First-principles data

According to PBE, orthorhombic NiCo₅P₃ [Amm2] has a mass density of 7.660 g/cc, a mean nearest-neighbor separation of 2.205 Å, an a of 3.394 Å, a unit cell dimension b of 9.973 Å, a unit-cell edge length c of 5.716 Å and an average distance between Ni and its 4 nearest neighbours of 2.233 Å.

At the PBE level, the tetragonal HfO₂ (100) surface (3.6 Å film) shows a conduction band minimum below the vacuum level of 2.3 eV. In the lab, HfO2 (phase not stated) shows an electron affinity of 2.5 eV.

At the PET-OMAD-S (machine-learned potential) level, a B-for-C substitution (B_C) (site 3 of 5) in trigonal TaSi₄C₅ [P3m1] (1 in 20) shows a substitutional energy of 1.1 eV.

According to PBE, rhombohedral AlSc₂YN₄ [R3m] has an incompressibility of 193 GPa.

At the PBEsol level, a film with its surfaces parallel to the (112̄0) planes of AlGa₂P₂Sb (about 8 Å thick (on the ordered crystal's own axes), with As for the outermost Sb) shows a calculated E_gap of 0.9 eV.

According to rev-vdW-DF2, a sheet of C [R-3m] (2 layers) has an energy of cleavage of 0.4 J/m2.

At the PW91 level, the rock-salt NaF (001) surface (4.7 Å film) shows an IP of 6.8 eV.

At the TPSS level, monoclinic ordered Si₀.₅Ge₀.₅O₂ [P2₁] (remark: doubtful: it includes the strain energy of another functional's geometry) shows a formation enthalpy of -2.3 eV/atom.

At the PBE+D3(BJ) level, a neutral missing Hf atom (v_Hf) in 1T-HfS₂ [P3̄m1] (under -3% of biaxial strain in the (0001) plane, 27-atom cell) (remark: doubtful: the cell, or its vacuum, may be too small for this result) shows an average nearest-neighbor outward relaxation at the defect site of 0.074 Å and a largest atomic shift in the host crystal of 1.051 Å.

According to MACE-MPA-0 (machine-learned potential), cubic Co₆VTiN₂ [Fm3̄m] has a G_Hill of 120.4 GPa, a modulus of elasticity (Hill average) of 309.3 GPa, a highest phonon frequency at q = 0 for the cell used in the calculation of 536.4 1/cm, a ΔH_mix relative to VCo₃N (Pm3̄m) and TiCo₃N (Pm3̄m) of 14.01 meV atom⁻¹, a Poisson's ratio (Voigt–Reuss–Hill average) of 0.284 and a polycrystalline longitudinal elastic wave velocity vl of 7.204 km/s.

According to PBE, orthorhombic In₂SiGeO₇ [Imma] has an incompressibility of 206 GPa.

According to PBEsol, a F-for-O substitution (F_O) (site 2 of 6) in trigonal ordered Mg₀.₅Zn₀.₅O [P3m1] (16.7% F) has an a of 3.266 Å, a unit-cell edge length c of 16.11 Å, a mean distance between the dopant and its 4 nearest neighbours of 2.214 Å and a lattice volume change on a per-atom basis of 4.569 %.

According to MACE-MPA-0 (machine-learned potential), the monoclinic Cd₂As₃I (001) surface [C2/c] (15.6 Å film) has a surface energy σ of 0.4 J/m2.

At the BLYP level, the wurtzite AlP (101̄0) surface (16.7 Å film) (remark: doubtful: it includes the strain energy of another functional's geometry) shows a surface energy σ of 0.7 J/m2.

At the PBEsol level, orthorhombic ordered Hf₀.₅Zr₀.₅Sn₀.₅Ge₀.₅O₄ [Pmmm] shows a volume per atom of 12 Å^3/atom.

At the r2SCAN level, a neutral P vacancy (site 1 of 3) in Al4P3As [Pm] (32-atom cell) shows an average nearest-neighbor outward relaxation at the defect site of -0.188 Å and a largest atomic shift in the host crystal of 0.320 Å.

At the HSE06 level, the orthorhombic PbSbO₂Cl (100) surface [Cmcm] (8.5 Å film) shows a conduction band minimum below the vacuum level of 4.2 eV.

At the r2SCAN+D3(BJ) level, a 2D sheet of monoclinic MoW₂S₃Se₃ [Cm] (2 layers) (remark: doubtful) shows a conduction band minimum below the vacuum level of 3.8 eV.

At the MACE-MPA-0 (machine-learned potential) level, a neutral Hf-on-Zn antisite in C15 HfZn2 [Fd-3m] (24-atom cell, Zn-rich) shows a formation energy of 1.3 eV.

According to PET-OMat-S (machine-learned potential), trigonal Sn₃SeTe₂ [P3̄m1] has a formation enthalpy of -0.3 eV/atom.

According to PBE, the rhombohedral ordered Cd₀.₄Hg₀.₂Zn₀.₄S (112̄0) surface [R3m] (4.1 Å film) has an IP of 6.0 eV.

According to r2SCAN, the wurtzite MgTe (101̄0) surface (7.9 Å film) has a mean nearest-neighbor separation of 2.717 Å, a slab thickness between the outermost nuclei of 5.777 Å and a shortest interatomic contact of 2.673 Å.

At the PET-OMAD-S (machine-learned potential) level, GeSb2Se4 [R-3m] (remark: doubtful: it relaxed to a cell whose proportions differ from the given one's by over 8%) shows a lowest zone-center optical phonon frequency (negative if imaginary) of 36.73 1/cm.

At the PBEsol level, beta-MoB₂ [R3̄m] shows a DOS near EF (about ±0.4 eV) of 0.292 states/eV per atom.

At the r2SCAN level, orthorhombic Mo₂WCoSi₈ [Immm] shows a volume per atom of 13 Å^3/atom.

At the PBE level, hexagonal SnZnN₂ [P6̄m2] shows a DOS near EF (about ±0.4 eV) of 0.122 states/eV per atom.

According to PBEsol, the (010) surface of BeCd4Se2Te3 [Cm] (8.6 Å film) has a conduction band minimum below the vacuum level of 3.9 eV.

According to PET-MAD-S 1.6 (machine-learned potential), the monoclinic Al₃Y₂As₂ (001) surface [C2/m] (7.0 Å film) has a surface energy σ of 0.8 J/m2.

At the HSE06@PBE level, orthorhombic ZnSe₂O₅ [Pbcn] shows a calculated widest gap in the density of states around EF of 4.288 eV and a calculated HOMO-LUMO gap of 4.288 eV.

According to AM05, K substituting for Ba in cubic BaSnO3 [Pm-3m] (1 in 8) (remark: doubtful: it includes the strain energy of another functional's geometry) has a substitutional energy of 4.5 eV.

According to PBE+D3(BJ), the rhombohedral ordered Cd₀.₅Hg₀.₅Te (112̄0) surface [R3m] (9.2 Å film) has a calculated E_gap of 1.2 eV.

At the PBEsol level, the (100) facet of stishovite (SiO₂) (12.7 Å film) shows a conduction band minimum below the vacuum level of 4.0 eV. Experimentally, SiO2 (amorphous) has an electron affinity of 0.9 eV (298 K).